At the r²SCAN+rVV10 level, Fe2Ga2S5 (P6_3/mmc, No. 194) (remark: not the ground state) shows a magnetic moment of 0.89 Bohr magnetons per atom.
At the GGA-PBEsol level, NiFe2Se4 (C2/m, No. 12) shows a magnetic moment of 0.18 Bohr magnetons per atom.
According to HISS, the (100) surface of UAsS (P4/nmm) (9.5 Å film) has a magnetic moment of 0.83 Bohr magnetons per atom.
According to GGA-PBEsol, a slab model of the (100) surface of YTi2Ir2 (about 8 Å thick (on the ordered crystal's own axes), with Pt for the outermost Ir) has a magnetic moment of 0.12 Bohr magnetons per atom.
At the SOGGA level, the (110) surface of SrV3O8 (C2/m) (14.0 Å film) shows a magnetic moment of 0.08 Bohr magnetons per atom.
According to r2SCAN meta-GGA, a slab model of the (10-10) surface of LaNi2Ga (about 11 Å thick (on the ordered crystal's own axes), with Ce for the outermost La) has a magnetic moment of 0.06 Bohr magnetons per atom.
According to HSE06 hybrid DFT, the NiCu (10-11) surface (R-3m, No. 166) (4.3 Å film) has a magnetic moment of 0.46 Bohr magnetons per atom.
At the PBEsol+SOC level, the ZrTiSn (001) surface (I4/mmm, No. 139) (7.8 Å film) shows a magnetic moment of 0.19 Bohr magnetons per atom.
At the r²SCAN+rVV10 level, a two-dimensional (2D) nanosheet of MnTe2 (P-3m1, No. 164) (1 layer) shows a magnetic moment of 1.03 Bohr magnetons per atom.
According to HSEsol, the (10-10) surface of UHg2 (P6/mmm) (8.8 Å film) has a magnetic moment of 1.21 Bohr magnetons per atom.
According to r2SCAN meta-GGA, the Ta2Co3Au2 (0001) surface (R-3m, No. 166) (6.6 Å film) has a magnetic moment of 0.31 Bohr magnetons per atom.
At the r²SCAN+D3(BJ)-ATM level, the TiAu3Zn2 (110) surface (P4/mmm, No. 123) (10.8 Å film) shows a magnetic moment of 0.21 Bohr magnetons per atom.
According to GGA-PBEsol, CoPdNi2 (P3m1) has a magnetic moment of 0.85 Bohr magnetons per atom.
At the r²SCAN+rVV10 level, Ag2NiGaF8 (Cmmm, No. 65) shows a magnetic moment of 0.08 Bohr magnetons per atom.
According to r²SCAN+rVV10, MgMnBi2S4Cl2 (C2/m, No. 12) (remark: not the ground state) has a magnetic moment of 0.50 Bohr magnetons per atom.
According to r2SCAN meta-GGA, EuI2 (P21/c) has a magnetic moment of 2.33 Bohr magnetons per atom.
According to GGA-PBEsol, a two-dimensional (2D) nanosheet of VPt3S3Se5 (Cm, No. 8) (2 layers) has a magnetic moment of 0.08 Bohr magnetons per atom.
At the DFT-LDA level, the (100) surface of CoPtCu2 (I-4m2) (3.7 Å film) shows a magnetic moment of 0.56 Bohr magnetons per atom.
At the DFT-LDA level, SrCuCl4 (I4/mcm) shows a magnetic moment of 0.11 Bohr magnetons per atom.
According to GGA-PBEsol, the GdScSi (100) surface (I4/mmm, No. 139) (4.2 Å film) has a magnetic moment of 2.66 Bohr magnetons per atom.
According to HISS, the ScCoFeGe2 (100) surface (I-4m2, No. 119) (7.7 Å film) has a magnetic moment of 0.83 Bohr magnetons per atom.
At the HISS level, the (100) surface of KEuPdO3 (C2/m) (12.6 Å film) shows a magnetic moment of 1.00 Bohr magnetons per atom.
According to r²SCAN+D3(BJ), TiVPtSe6 (Cm, No. 8) has a magnetic moment of 0.12 Bohr magnetons per atom.
At the HSE06 hybrid DFT level, Zr3US4Se4 (Pm, No. 6) shows a magnetic moment of 0.17 Bohr magnetons per atom.
At the r²SCAN+rVV10 level, the NbFeGe (010) surface (Pnma, No. 62) (7.6 Å film) shows a magnetic moment of 0.72 Bohr magnetons per atom.
At the GGA-PBEsol level, Fe5CoPd2Pt2 (Pmm2, No. 25) shows a magnetic moment of 1.71 Bohr magnetons per atom.
According to vdW-DF, a slab model of the (001) surface of MoNiB2 (about 13 Å thick (on the ordered crystal's own axes), with Co for the outermost Ni) has a magnetic moment of 0.00 Bohr magnetons per atom.
According to HSE06 hybrid DFT, Pd2Ni (Immm, No. 71) has a magnetic moment of 0.57 Bohr magnetons per atom.
At the HSE06 hybrid DFT level, the Y2RuCo (110) surface (Fm-3m, No. 225) (11.8 Å film) shows a magnetic moment of 0.39 Bohr magnetons per atom.
According to r2SCAN meta-GGA, In2FeCo9N3 (P-3m1, No. 164) has a magnetic moment of 0.98 Bohr magnetons per atom.
At the PBEsol+U+SOC level, B2 ErZn shows a magnetic moment of 1.50 Bohr magnetons per atom.
At the MVS level, the TiVO4 (001) surface (C2/m, No. 12) (6.2 Å film) shows a magnetic moment of 0.17 Bohr magnetons per atom.